DFT results

| formula | symmetry | case | theory | result |
|---|---|---|---|---|
| tetragonal DyCu2Si2(100) surface | I4/mmm | thickness t = 5.9 Å | GGA-PBEsol | mean NN distance 2.457 angstrom; slab thickness between the outermost nuclei 4.204 angstrom; minimum nearest-neighbour distance 2.308 angstrom |
| SrPdAl3 | - | film with its surfaces parallel to the (100) planes, ~13 Å thick, outermost Al replaced by Ga | GGA-PBEsol | mean NN distance 2.660 angstrom; geometric thickness (center to center of the outermost atoms) 10.99 angstrom; minimum distance d_min from a substitution site to any atom in the rest of the slab 2.506 angstrom |
| HfSn4S9Se | Cm | sheet, 1 layer | r2SCAN+D3(BJ) | mean NN distance 2.565 angstrom; geometric thickness (center to center of the outermost atoms) 3.073 angstrom; lattice constant a 3.668 angstrom; b 31.82 angstrom |
| FeCo5Al4 | - | film with its surfaces parallel to the (110) planes, ~8 Å thick, outermost Al replaced by Zn | GGA-PBEsol | mean NN distance 2.389 angstrom; geometric thickness (center to center of the outermost atoms) 6.304 angstrom; minimum distance d_min from a substitution site to any atom in the rest of the slab 2.457 angstrom |
| orthorhombic lanthanum yttrium oxide(100) surface | Pnma | thickness t = 6.0 Å | HSE | mean NN distance 2.183 angstrom; slab thickness between the outermost nuclei 4.733 angstrom; minimum nearest-neighbour distance 2.122 angstrom |
| tetragonal Rh4PtAl5(110) surface | P4/mmm | thickness t = 8.3 Å | r²SCAN | mean NN distance 2.541 angstrom; slab thickness between the outermost nuclei 6.554 angstrom; minimum nearest-neighbour distance 2.457 angstrom |
| monoclinic Ga2Si2O7(110) surface | C2/m | thickness t = 14.5 Å | HSE | mean NN distance 1.676 angstrom; slab thickness between the outermost nuclei 13.84 angstrom; minimum nearest-neighbour distance 1.583 angstrom |
| tetragonal Mg2Y3Ag(110) surface | P4/mmm | thickness t = 10.4 Å | r²SCAN | mean NN distance 3.126 angstrom; slab thickness between the outermost nuclei 8.051 angstrom; minimum nearest-neighbour distance 2.997 angstrom |
| tetragonal Ni3ZnAl2(110) surface | P4/mmm | thickness t = 8.1 Å | r²SCAN | mean NN distance 2.411 angstrom; slab thickness between the outermost nuclei 6.218 angstrom; minimum nearest-neighbour distance 2.345 angstrom |
| Sc4Rh2NiGa | R-3m | (10-10) surface, 6.5 Å film | r²SCAN | mean NN distance 2.632 angstrom; slab thickness between the outermost nuclei 5.444 angstrom; minimum nearest-neighbour distance 2.463 angstrom |
| LaYO2 | - | film with its surfaces parallel to the (11-20) planes, slab thickness of about 13 Å, indexed in the ordered cell, La atoms nearest the surface replaced with Lu | GGA-PBEsol | mean NN distance 2.190 angstrom; geometric thickness (center to center of the outermost atoms) 11.27 angstrom; minimum distance d_min from a substitution site to any atom in the rest of the slab 2.079 angstrom |
| cubic IrAsTe(001) surface | P213 | thickness t = 9.2 Å | HSE | mean NN distance 2.470 angstrom; slab thickness between the outermost nuclei 7.737 angstrom; minimum nearest-neighbour distance 2.386 angstrom |
| hexagonal MgNi2In(10-10) surface | P63/mmc | thickness t = 7.4 Å | r²SCAN | mean NN distance 2.445 angstrom; slab thickness between the outermost nuclei 6.087 angstrom; minimum nearest-neighbour distance 2.324 angstrom |
| monoclinic FeCo4Ni8(100) surface | C2/m | thickness t = 11.7 Å | r²SCAN | mean NN distance 2.415 angstrom; slab thickness between the outermost nuclei 11.10 angstrom; minimum nearest-neighbour distance 2.359 angstrom |
| rhombohedral cesium hexafluoroaurate(11-20) surface | R-3m | thickness t = 8.1 Å | HSE | mean NN distance 2.051 angstrom; slab thickness between the outermost nuclei 6.801 angstrom; minimum nearest-neighbour distance 1.886 angstrom |
| rhombohedral MnNiF6(11-20) surface | R-3 | thickness t = 12.4 Å | r²SCAN | mean NN distance 1.814 angstrom; slab thickness between the outermost nuclei 12.22 angstrom; minimum nearest-neighbour distance 1.718 angstrom |
| CaZnSn | - | film with its surfaces parallel to the (001) planes, slab thickness of about 8 Å, indexed in the ordered cell, Ca atoms nearest the surface replaced with La | GGA-PBEsol | mean NN distance 2.825 angstrom; geometric thickness (center to center of the outermost atoms) 7.401 angstrom; minimum distance d_min from a substitution site to any atom in the rest of the slab 3.051 angstrom |
| Mg3Hf2TaN6 | C2/m | (100) surface, 19.9 Å film | r²SCAN | mean NN distance 2.161 angstrom; slab thickness between the outermost nuclei 17.79 angstrom; minimum nearest-neighbour distance 2.082 angstrom |
| trigonal ordered KHgAs0.5Sb0.5(11-20) surface | P3m1 | thickness t = 7.0 Å | r²SCAN | mean NN distance 2.865 angstrom; slab thickness between the outermost nuclei 5.397 angstrom; minimum nearest-neighbour distance 2.519 angstrom |
| trigonal CoPdNi2(11-20) surface | P3m1 | thickness t = 5.1 Å | GGA-PBEsol | mean NN distance 2.387 angstrom; slab thickness between the outermost nuclei 4.210 angstrom; minimum nearest-neighbour distance 2.324 angstrom |
| trigonal BeCdSSe(11-20) surface | P3m1 | thickness t = 13.3 Å | HSE | mean NN distance 2.254 angstrom; slab thickness between the outermost nuclei 12.46 angstrom; minimum nearest-neighbour distance 2.053 angstrom |
| RhCo8 | I4/mmm | (100) surface, 11.2 Å film | GGA-PBEsol | mean NN distance 2.395 angstrom; slab thickness between the outermost nuclei 9.718 angstrom; minimum nearest-neighbour distance 2.312 angstrom |
| tetragonal Zr4AuIn3(110) surface | P4/mmm | thickness t = 8.8 Å | r²SCAN | mean NN distance 3.026 angstrom; slab thickness between the outermost nuclei 6.912 angstrom; minimum nearest-neighbour distance 2.895 angstrom |
| tetragonal PtAgCu2(100) surface | I4/mmm | thickness t = 6.0 Å | r²SCAN | mean NN distance 2.590 angstrom; slab thickness between the outermost nuclei 4.152 angstrom; minimum nearest-neighbour distance 2.552 angstrom |